Computed values

Compound  Space group  Functional  Volume [Å³/atom]
ScCuIn  F-43m  HSE12s  21
WTiSn2S8  C2/m  PET-MAD-S 1.6 (machine-learned potential)  22